Calculated properties

r2SCAN predicts that copper (Cu) (#225) ((111) biaxial tension, equal in-plane strains, zero out-of-plane normal stress) has a lowest vibrational frequency of a small supercell biaxially strained by 8% (rigid translations removed, imaginary shown as negative) of 1.75 THz and a lowest vibrational frequency of a small supercell biaxially strained by 10% (rigid translations removed, imaginary shown as negative) of 1.27 THz.

r2SCAN predicts that Nb (Im-3m) (in tension along [110], other stresses relaxed) (remark: the structure may change to another form before the highest stress; past the first instability in r2SCAN) has a lowest phonon frequency at 15% tensile strain (small-supercell wavevectors, translational modes excluded, negative if imaginary) of 2.00 THz, a lowest phonon frequency at 17.5% tensile strain (small-supercell wavevectors, translational modes excluded, negative if imaginary) of 1.84 THz and a lowest phonon frequency at 30% tensile strain (small-supercell wavevectors, translational modes excluded, negative if imaginary) of 0.45 THz.

r2SCAN gives titanium nitride (TiN) (#225) (under uniaxial tension along [111], all other stress components relaxed) a lowest phonon frequency at 15% tensile strain (small-supercell wavevectors, translational modes excluded, negative if imaginary) of -0.32 THz.

r2SCAN predicts that indium arsenide (InAs) (#216) (under uniaxial tension along [110], all other stress components relaxed) has a lowest phonon frequency at 20% tensile strain (small-supercell wavevectors, translational modes excluded, negative if imaginary) of 1.21 THz.